Relaxed structures from a DFT study of Sn on Si's site at the C core of the 90° Shockley partial in SiC (F-43m)

They can include metastable forms and reference structures, such as a clean host or a free molecule. Learned potentials proposed many of the starting structures, and made any amorphous part.

The defect in the dipole's cell (C288Si287Sn, charge -1, net moment 0.9 μB), relaxed in r2SCAN:
576
Lattice="15.0888 -15.1411 0.0158 16.9147 15.1411 -0.0209 0 0 12.3218" pbc="T T T"
C 12.059 -10.415 0.01
Si 13.839 -9.775 0.009
C 8.442 -7.879 0.015
C 15.644 -5.365 0.004
C 20.927 -5.382 0.005
Si 22.699 -4.788 0.021
Si 6.601 -4.688 0.012
Si 17.43 -4.733 0.002
C 22.754 -2.903 0.024
C 27.851 -2.925 0.01
C 6.525 -2.798 0.006
Si 2.875 -2.192 0.011
Si 14.032 -2.2 0.001
C 2.617 -0.305 0.032
C 14.291 -0.317 0.003
Si 0.813 0.323 0.004
Si 6.052 0.363 0.015
C 16.265 2.211 0.002
C 27.308 2.153 0.026
Si 18.059 2.842 0.002
Si 29.065 2.83 0.003
Si 12.823 2.894 -0.001
C 18.152 4.736 0.001
C 23.55 4.683 0.023
C 12.868 4.76 0.004
Si 25.353 5.333 0.003
Si 14.631 5.373 0.002
Si 19.948 5.358 0.004
C 9.341 7.239 -0.004
C 14.638 7.252 0.005
C 19.966 7.259 0.003
Si 11.106 7.846 0.018
Si 16.402 7.886 -0.001
Si 21.751 7.908 0.013
C 11.085 9.709 0.047
C 16.365 9.774 -0.004
C 21.728 9.805 0
Si 12.831 10.348 0.006
Si 18.129 10.41 -0.008
C 18.032 12.3 -0.015
Si 14.476 12.903 -0.016
Si 10.914 0.495 0.137
Si 23.556 2.749 0.113
Si 24.526 -2.338 0.179
C 25.066 -0.522 0.627
Si 8.816 0.503 1.164
C 26.6 -0.505 1.324
C 9.409 -2.733 1.448
C 14.741 -10.405 1.548
C 20.032 -10.366 1.529
Si 16.508 -9.768 1.546
C 11.13 -7.887 1.545
C 16.492 -7.884 1.544
C 21.776 -7.883 1.536
Si 12.93 -7.253 1.547
Si 23.547 -7.297 1.549
Si 18.261 -7.248 1.542
C 12.966 -5.354 1.546
C 18.291 -5.369 1.542
C 7.549 -5.295 1.546
Si 20.065 -4.752 1.544
Si 9.368 -4.661 1.508
Si 14.771 -4.729 1.544
C 20.149 -2.869 1.538
C 14.878 -2.839 1.546
Si 11.339 -2.153 1.525
Si 16.694 -2.204 1.538
C 22.173 -0.382 1.486
C 16.935 -0.319 1.525
Si 18.757 0.312 1.496
Si 30.182 0.311 1.514
C 3.263 2.231 1.532
C 13.643 2.218 1.542
C 18.956 2.201 1.527
C 8.448 2.317 1.464
Si 15.419 2.847 1.542
Si 20.79 2.806 1.532
Si 4.984 2.906 1.515
Si 10.2 2.943 1.523
C 15.495 4.736 1.542
C 20.846 4.712 1.541
C 26.246 4.664 1.538
C 10.22 4.792 1.537
Si 6.698 5.402 1.506
Si 11.991 5.375 1.543
Si 17.274 5.369 1.541
C 17.291 7.261 1.541
C 22.666 7.257 1.548
Si 13.75 7.868 1.546
Si 19.071 7.893 1.54
C 13.717 9.745 1.549
C 19.041 9.791 1.536
Si 15.465 10.392 1.537
Si 20.82 10.439 1.537
C 15.375 12.278 1.525
Si 17.112 12.93 1.524
C 16.893 14.821 1.52
C 13.068 -12.937 1.553
Si 14.823 -12.293 1.553
Si 11.133 -9.804 1.55
Si 7.544 -7.229 1.557
C 23.543 -5.45 1.558
Si 25.295 -4.849 1.626
C 3.824 -2.806 1.556
Si 21.922 -2.273 1.552
Si 26.971 -2.34 1.559
Si 5.611 -2.141 1.568
C 5.337 -0.254 1.612
C 11.757 -0.3 1.589
Si 3.483 0.346 1.563
Si 13.501 0.326 1.559
Si 26.278 2.724 1.557
Si 22.653 5.332 1.566
C 11.991 7.238 1.555
C 25.27 -3.009 1.72
C 24.387 2.099 1.685
Si 23.921 0.223 1.876
C 9.092 -0.277 2.892
Si 8.602 -2.105 3.02
C 29.285 -0.339 3.012
Si 21.338 0.268 3.017
Si 27.409 0.26 2.964
Si 7.579 2.946 3.013
C 7.58 4.801 3.041
C 15.723 -12.925 3.09
Si 17.469 -12.284 3.092
C 12.053 -10.423 3.088
C 17.397 -10.401 3.086
Si 13.836 -9.781 3.087
Si 19.151 -9.758 3.08
C 8.442 -7.884 3.094
C 13.823 -7.888 3.085
C 19.132 -7.887 3.081
Si 15.607 -7.255 3.084
Si 20.895 -7.274 3.079
Si 10.237 -7.23 3.083
C 15.645 -5.367 3.083
C 20.903 -5.417 3.083
C 10.257 -5.304 3.069
Si 22.669 -4.849 3.09
Si 12.081 -4.705 3.085
Si 17.43 -4.733 3.081
Si 6.653 -4.635 3.092
C 22.676 -3.023 3.087
C 27.854 -2.911 3.104
C 12.164 -2.807 3.094
C 17.534 -2.848 3.078
C 6.645 -2.667 3.091
Si 2.868 -2.193 3.088
Si 14.025 -2.193 3.089
Si 19.323 -2.222 3.075
C 2.625 -0.303 3.087
C 14.297 -0.311 3.11
C 19.545 -0.335 3.054
Si 0.827 0.325 3.071
Si 10.866 0.345 3.089
Si 16.103 0.321 3.084
C 11.012 2.236 3.058
C 16.282 2.211 3.077
C 21.656 2.158 3.096
C 27.252 2.159 3.067
C 5.823 2.353 3.067
Si 18.083 2.841 3.072
Si 29.04 2.818 3.061
Si 12.787 2.851 3.075
C 12.847 4.732 3.082
C 18.159 4.737 3.077
C 23.546 4.683 3.127
Si 25.352 5.328 3.085
Si 9.344 5.396 3.072
Si 14.619 5.36 3.081
Si 19.956 5.36 3.081
C 9.34 7.248 3.081
C 14.63 7.242 3.085
C 19.977 7.267 3.079
Si 11.11 7.839 3.101
Si 16.397 7.882 3.08
Si 21.77 7.908 3.083
C 11.095 9.689 3.129
C 16.361 9.77 3.077
C 21.762 9.834 3.074
Si 12.83 10.351 3.095
Si 18.125 10.408 3.073
C 18.027 12.297 3.065
Si 14.469 12.913 3.057
Si 6.015 0.503 3.214
Si 23.532 2.756 3.193
Si 24.358 -2.358 3.267
C 23.846 -0.524 3.73
Si 8.108 0.51 4.248
C 22.304 -0.505 4.402
C 26.74 -0.387 4.545
C 8.437 2.32 4.548
C 13.048 -12.94 4.621
Si 14.814 -12.299 4.627
C 14.736 -10.41 4.628
C 20.03 -10.363 4.629
Si 11.15 -9.781 4.629
Si 16.505 -9.772 4.626
C 11.14 -7.874 4.622
C 16.488 -7.887 4.624
C 21.778 -7.882 4.619
Si 18.258 -7.253 4.621
Si 23.548 -7.287 4.636
Si 7.543 -7.229 4.635
Si 12.935 -7.248 4.623
C 12.971 -5.354 4.62
C 18.286 -5.376 4.622
C 23.545 -5.434 4.643
C 7.549 -5.298 4.631
Si 20.059 -4.766 4.621
Si 9.365 -4.663 4.621
Si 14.774 -4.729 4.623
C 20.135 -2.893 4.619
C 3.806 -2.825 4.621
C 14.885 -2.844 4.622
C 9.402 -2.735 4.617
Si 21.905 -2.331 4.61
Si 26.962 -2.28 4.632
Si 11.296 -2.155 4.65
Si 16.696 -2.205 4.619
Si 5.576 -2.142 4.627
C 16.938 -0.32 4.619
Si 3.42 0.338 4.646
Si 13.436 0.337 4.644
Si 18.738 0.315 4.601
Si 30.158 0.308 4.571
C 3.256 2.231 4.622
C 13.632 2.219 4.617
C 18.944 2.206 4.615
Si 15.417 2.844 4.613
Si 20.769 2.821 4.619
Si 26.343 2.805 4.633
Si 4.98 2.911 4.619
Si 10.195 2.898 4.597
C 15.493 4.734 4.619
C 20.839 4.723 4.625
C 26.28 4.71 4.62
C 10.216 4.764 4.608
Si 22.645 5.344 4.646
Si 6.699 5.4 4.592
Si 11.986 5.365 4.625
Si 17.274 5.365 4.617
C 11.989 7.23 4.638
C 17.29 7.257 4.618
C 22.663 7.264 4.628
Si 13.75 7.862 4.627
Si 19.069 7.889 4.618
C 13.719 9.737 4.628
C 19.037 9.784 4.612
Si 15.464 10.394 4.616
Si 20.814 10.429 4.61
C 15.372 12.284 4.603
Si 17.112 12.932 4.602
C 16.892 14.824 4.584
Si 25.304 -4.838 4.681
C 25.283 -2.989 4.735
C 5.163 -0.28 4.681
C 11.574 -0.271 4.692
C 24.56 2.138 4.722
Si 24.991 0.25 4.946
C 7.825 -0.282 5.959
Si 21.507 0.258 6.047
C 10.272 -5.327 6.149
Si 8.323 -2.135 6.092
C 19.631 -0.339 6.101
C 29.365 -0.342 6.126
Si 16.087 0.322 6.148
Si 27.571 0.26 6.079
C 21.684 2.158 6.138
C 5.874 2.258 6.144
Si 18.059 2.843 6.145
Si 29.053 2.83 6.149
Si 7.589 2.933 6.101
C 7.579 4.789 6.127
Si 9.346 5.384 6.147
C 18.032 12.3 6.146
Si 14.473 12.905 6.143
C 15.711 -12.926 6.171
Si 17.46 -12.283 6.172
C 12.057 -10.415 6.17
C 17.395 -10.397 6.167
Si 13.838 -9.776 6.169
Si 19.148 -9.741 6.161
C 8.442 -7.878 6.176
C 13.824 -7.883 6.166
C 19.137 -7.869 6.162
Si 15.608 -7.252 6.165
Si 20.906 -7.255 6.16
Si 10.241 -7.239 6.163
C 15.644 -5.365 6.165
C 20.927 -5.383 6.165
Si 22.699 -4.791 6.181
Si 6.601 -4.688 6.169
Si 12.091 -4.714 6.161
Si 17.43 -4.733 6.162
C 22.755 -2.907 6.182
C 27.848 -2.923 6.168
C 6.525 -2.798 6.165
C 12.194 -2.825 6.159
C 17.536 -2.846 6.16
Si 2.875 -2.192 6.171
Si 14.032 -2.2 6.161
Si 19.333 -2.221 6.151
C 2.616 -0.305 6.192
C 14.29 -0.317 6.161
Si 0.812 0.323 6.165
Si 6.052 0.363 6.176
C 16.265 2.211 6.152
C 27.287 2.156 6.155
C 11.07 2.342 6.152
Si 23.55 2.75 6.198
Si 12.824 2.894 6.159
C 18.151 4.736 6.158
C 23.549 4.686 6.188
C 12.868 4.76 6.165
Si 25.352 5.334 6.164
Si 14.631 5.374 6.162
Si 19.948 5.358 6.162
C 9.341 7.239 6.157
C 14.638 7.252 6.166
C 19.966 7.259 6.16
Si 11.106 7.846 6.18
Si 16.402 7.886 6.16
Si 21.752 7.907 6.159
C 11.084 9.708 6.208
C 16.365 9.774 6.157
C 21.728 9.804 6.151
Si 12.829 10.349 6.166
Si 18.129 10.41 6.153
Si 24.53 -2.346 6.324
Si 10.914 0.495 6.297
C 25.066 -0.538 6.744
Si 8.816 0.503 7.325
C 26.595 -0.504 7.473
C 9.411 -2.729 7.608
C 22.173 -0.385 7.649
C 8.449 2.318 7.625
C 13.055 -12.937 7.707
Si 14.816 -12.294 7.711
C 14.739 -10.406 7.708
C 20.031 -10.366 7.69
Si 11.132 -9.803 7.711
Si 16.506 -9.77 7.707
C 11.132 -7.885 7.706
C 16.491 -7.885 7.705
C 21.776 -7.883 7.697
Si 12.931 -7.252 7.707
Si 23.547 -7.296 7.71
Si 7.547 -7.215 7.715
Si 18.261 -7.249 7.703
C 12.966 -5.353 7.707
C 18.291 -5.37 7.703
C 23.543 -5.449 7.719
C 7.551 -5.286 7.706
Si 20.065 -4.754 7.704
Si 9.37 -4.655 7.668
Si 14.771 -4.729 7.704
C 20.149 -2.872 7.699
C 3.825 -2.807 7.715
C 14.876 -2.839 7.706
Si 21.925 -2.277 7.711
Si 26.968 -2.337 7.716
Si 11.34 -2.151 7.685
Si 16.69 -2.206 7.698
Si 5.612 -2.14 7.728
C 11.757 -0.299 7.749
C 16.926 -0.32 7.683
Si 3.482 0.346 7.724
Si 13.501 0.326 7.718
Si 18.744 0.308 7.653
Si 30.175 0.311 7.673
C 24.465 2.035 7.684
C 3.262 2.231 7.693
C 13.644 2.217 7.7
C 18.922 2.199 7.674
Si 26.288 2.717 7.693
Si 15.421 2.847 7.698
Si 20.739 2.803 7.673
Si 4.984 2.906 7.676
Si 10.201 2.943 7.684
C 15.496 4.735 7.702
C 20.846 4.714 7.701
C 26.244 4.667 7.699
C 10.221 4.793 7.698
Si 6.698 5.402 7.667
Si 11.992 5.376 7.704
Si 17.275 5.367 7.7
Si 22.646 5.378 7.709
C 11.991 7.239 7.717
C 17.292 7.26 7.701
C 22.66 7.289 7.695
Si 13.75 7.868 7.708
Si 19.072 7.894 7.699
C 13.716 9.745 7.71
C 19.042 9.791 7.696
Si 15.465 10.393 7.697
Si 20.821 10.438 7.694
C 15.373 12.279 7.685
Si 17.111 12.93 7.684
C 16.889 14.822 7.679
Si 25.294 -4.846 7.787
C 5.337 -0.253 7.773
C 25.267 -3.005 7.878
Si 23.937 0.204 7.995
C 9.093 -0.276 9.053
Si 27.402 0.258 9.129
C 15.718 -12.926 9.249
C 12.052 -10.424 9.249
C 17.396 -10.401 9.246
Si 13.835 -9.781 9.247
Si 19.15 -9.758 9.24
C 13.823 -7.888 9.246
C 19.132 -7.887 9.242
Si 15.606 -7.256 9.245
Si 20.895 -7.273 9.24
Si 10.246 -7.214 9.243
C 15.643 -5.369 9.244
C 20.904 -5.416 9.245
C 10.263 -5.292 9.23
Si 12.084 -4.7 9.246
Si 17.427 -4.736 9.242
C 22.68 -3.019 9.25
C 17.528 -2.854 9.239
Si 2.868 -2.194 9.249
Si 14.024 -2.192 9.25
Si 19.313 -2.233 9.236
Si 8.603 -2.102 9.181
C 19.519 -0.355 9.213
C 2.624 -0.304 9.247
C 29.281 -0.339 9.173
Si 21.298 0.238 9.171
Si 0.824 0.324 9.231
Si 16.098 0.32 9.245
C 21.454 2.103 9.247
C 11.014 2.236 9.219
C 16.275 2.21 9.238
C 27.244 2.157 9.229
C 5.823 2.353 9.228
Si 18.07 2.84 9.232
Si 29.035 2.817 9.222
Si 7.579 2.947 9.174
Si 12.79 2.85 9.236
C 12.848 4.732 9.243
C 18.158 4.736 9.238
C 7.58 4.801 9.201
Si 9.344 5.396 9.233
Si 14.621 5.359 9.242
Si 19.955 5.361 9.24
Si 25.369 5.375 9.243
C 9.34 7.25 9.242
C 14.631 7.242 9.245
C 19.978 7.27 9.239
Si 16.398 7.881 9.241
Si 21.769 7.921 9.244
C 16.362 9.77 9.237
C 21.762 9.842 9.235
Si 18.126 10.408 9.234
C 18.027 12.297 9.225
Si 14.467 12.914 9.217
Si 17.466 -12.284 9.252
C 8.458 -7.85 9.255
Si 22.67 -4.846 9.252
Si 6.654 -4.629 9.253
C 27.852 -2.909 9.264
C 12.166 -2.804 9.255
C 6.646 -2.663 9.252
C 14.295 -0.311 9.271
Si 10.868 0.346 9.25
C 23.549 4.884 9.279
Si 11.11 7.842 9.263
C 11.094 9.693 9.291
Si 12.83 10.352 9.255
Si 24.361 -2.35 9.429
Si 6.016 0.503 9.375
Sn 23.503 2.756 9.401
C 23.855 -0.504 9.895
Si 8.108 0.51 10.409
C 22.304 -0.498 10.557
C 26.749 -0.394 10.72
Si 30.157 0.307 10.732
C 8.438 2.321 10.709
C 16.892 14.824 10.745
C 13.044 -12.94 10.784
Si 14.812 -12.3 10.788
C 14.736 -10.41 10.789
C 20.03 -10.362 10.79
Si 11.152 -9.78 10.79
Si 16.505 -9.772 10.787
C 11.141 -7.872 10.783
C 16.488 -7.887 10.785
C 21.778 -7.88 10.781
Si 18.258 -7.253 10.782
Si 23.548 -7.285 10.797
Si 7.546 -7.216 10.799
Si 12.936 -7.247 10.785
C 12.971 -5.353 10.781
C 18.286 -5.376 10.783
C 23.546 -5.431 10.805
C 7.551 -5.29 10.794
Si 20.059 -4.766 10.783
Si 25.303 -4.831 10.845
Si 9.368 -4.658 10.782
Si 14.774 -4.73 10.784
C 20.135 -2.893 10.78
C 3.807 -2.825 10.784
C 14.883 -2.844 10.784
C 9.403 -2.731 10.779
Si 21.907 -2.327 10.771
Si 26.967 -2.282 10.797
Si 11.297 -2.153 10.811
Si 16.693 -2.206 10.78
Si 5.576 -2.141 10.788
C 5.163 -0.279 10.841
C 16.931 -0.322 10.782
Si 3.42 0.338 10.806
Si 13.436 0.337 10.806
Si 18.727 0.311 10.765
C 3.255 2.231 10.782
C 13.633 2.219 10.781
C 18.909 2.204 10.791
Si 15.418 2.844 10.779
Si 20.717 2.816 10.796
Si 26.38 2.799 10.831
Si 4.98 2.911 10.779
Si 10.195 2.898 10.758
C 15.494 4.733 10.781
C 20.839 4.723 10.785
C 26.279 4.71 10.781
C 10.217 4.765 10.768
Si 6.7 5.4 10.753
Si 11.986 5.365 10.786
Si 17.275 5.364 10.779
Si 22.638 5.392 10.82
C 11.989 7.231 10.798
C 17.291 7.256 10.78
C 22.656 7.297 10.803
Si 13.75 7.862 10.787
Si 19.071 7.889 10.78
C 13.719 9.737 10.789
C 19.038 9.784 10.774
Si 15.465 10.393 10.776
Si 20.815 10.429 10.775
C 15.373 12.284 10.763
Si 17.112 12.932 10.763
C 25.282 -2.978 10.903
C 11.575 -0.27 10.854
C 24.666 2.083 11.075
Si 25.012 0.222 11.152
C 7.825 -0.282 12.12
Si 21.509 0.26 12.207
C 15.712 -12.926 12.331
Si 17.461 -12.283 12.332
C 17.396 -10.396 12.328
Si 19.148 -9.741 12.322
C 13.824 -7.883 12.327
C 19.137 -7.869 12.323
Si 15.608 -7.252 12.327
Si 20.906 -7.254 12.321
Si 10.241 -7.239 12.324
C 10.271 -5.327 12.31
Si 12.091 -4.715 12.322
C 12.194 -2.825 12.321
C 17.537 -2.845 12.321
Si 19.334 -2.22 12.312
Si 8.323 -2.135 12.253
C 19.632 -0.338 12.261
C 29.372 -0.345 12.291
Si 16.087 0.321 12.314
Si 27.583 0.257 12.252
C 21.688 2.159 12.293
C 5.874 2.258 12.304
C 11.07 2.342 12.313
Si 7.589 2.933 12.261
C 7.58 4.789 12.287
Si 9.346 5.384 12.307
